r2SCAN with HSE06 band edges predicts that the Te vacancy in Zn2MoO7Te in P21, #4 (remark: further charges may be stable) has an emission width at 300 K (hole capture at charge -2) of 0.61 eV.
r2SCAN with HSE06 band edges gives Nb on Ti's site in ZnTiF6 in R-3 an emission width at 300 K (hole capture at charge 0) of 0.72 eV.
HSE06 gives N on the O site in wolframite-type gallium tantalate (on the 4g position, fractional coordinates 0.27, 0.39, 0.42) an emission width at 300 K (electron capture at charge 0) of 0.72 eV.
r2SCAN with HSE06 band edges predicts that Mg on the Sc site in GaScMgO4 in Imma, #74 (remark: further charges may be stable) has an emission width at 300 K (electron capture at charge 0) of 0.70 eV.
HSE06 gives Cr on the W site in 2H-tungsten diselenide in P63/mmc, #194 an emission width at 300 K (electron capture at charge 0) of 0.23 eV.
r2SCAN with HSE06 band edges predicts that Cr on the Zn site in ordered Cd0.2Zn0.8Se in R3m, #160 (3a site at (0, 0, 0.8)) (remark: further charges may be stable) has an emission width at 300 K (electron capture at charge +1) of 0.30 eV.
r2SCAN with HSE06 band edges gives Al on the Zr site in orthorhombic-I zirconium dioxide an emission width at 300 K (electron capture at charge 0) of 0.61 eV.
r2SCAN with HSE06 band edges predicts that O on the F site in palladium tetrafluoride in Fdd2, #43 (at (0.11, 0.09, 0.26) on the 16b Wyckoff position) has an emission width at 300 K (hole capture at charge -1) of 0.25 eV.
r2SCAN with HSE06 band edges predicts that Cl on the O site in magnesium orthotellurate in R-3, #148 (18f site at (0.03, 0.2, 0.4)) has an emission width at 300 K (hole capture at charge 0) of 0.80 eV.
r2SCAN with HSE06 band edges predicts that N on the O site in strontium molybdate in P21/c, #14 (4e site (0.34, 0.6, 0.01)) (remark: further charges may be stable) has an emission width at 300 K (electron capture at charge 0) of 0.67 eV.
r2SCAN with HSE06 band edges gives Ca on the Sn site in SnCa6O8 in Fm-3m, #225 (remark: further charges may be stable) an emission width at 300 K (electron capture at charge -1) of 0.57 eV.
r2SCAN with HSE06 band edges predicts that Mn on the Ca site in calcium chloride hydroxide in P63mc, #186 has an emission width at 300 K (electron capture at charge +1) of 0.78 eV.
r2SCAN+rVV10 with HSE06 band edges gives the Si vacancy in orthorhombic silicon phosphide (4a site at (0, 0.2, 0.44)) (remark: further charges may be stable) an emission width at 300 K (hole capture at charge -1) of 0.27 eV.
r2SCAN with HSE06 band edges predicts that F on the O site in ZrSr2O4 in Pbam, #55 (on the 4g position, fractional coordinates 0.21, 0.05, 0) (remark: further charges may be stable) has an emission width at 300 K (hole capture at charge 0) of 0.68 eV.
r2SCAN with HSE06 band edges gives Al on the Si site in ordered Ge0.25Si0.75O2 in P3221, #154 (6c site (0.23, 0.5, 0.68)) (remark: further charges may be stable) an emission width at 300 K (electron capture at charge 0) of 0.85 eV.
r2SCAN with HSE06 band edges gives N on the O site in rhombohedral LAO (remark: further charges may be stable) an emission width at 300 K (electron capture at charge 0) of 0.64 eV.
r2SCAN with HSE06 band edges gives interstitial La in La(CN2)Cl in P21/m an emission width at 300 K (hole capture at charge +2) of 0.45 eV.
r2SCAN with HSE06 band edges gives S on O's site in CaH2P2O7 in C2/c (site 4e at 0 0.53 0.25) (remark: further charges may be stable) an emission width at 300 K (electron capture at charge +1) of 0.83 eV.
r2SCAN+rVV10 with HSE06 band edges predicts that Te on the Zn site in ordered ZnTe0.5Se0.5 in Cm, #8 (2a site at (0.24, 0, 0.75)) has an emission width at 300 K (electron capture at charge +1) of 0.32 eV.
r2SCAN with HSE06 band edges gives Sr vacancy in Sr2Al6O11 in Pnnm (site 4g at 0.04 0.15 0) (remark: further charges may be stable) an emission width at 300 K (electron capture at charge -1) of 0.81 eV.
r2SCAN with HSE06 band edges predicts that Fe on the Au site in auric oxide in Fdd2, #43 has an emission width at 300 K (electron capture at charge +1) of 0.40 eV.
r2SCAN+rVV10 with HSE06 band edges predicts that interstitial S in Cd3SeS2 in Fdd2, #43 has an emission width at 300 K (electron capture at charge +1) of 0.35 eV.
r2SCAN with HSE06 band edges predicts that Pt on the Zn site in PtZnLa2O6 in P21/c, #14 (remark: further charges may be stable) has an emission width at 300 K (hole capture at charge +1) of 0.48 eV.
r2SCAN with HSE06 band edges gives Al on the Zr site in BZO in I4/mcm, #140 (remark: further charges may be stable) an emission width at 300 K (electron capture at charge 0) of 0.66 eV.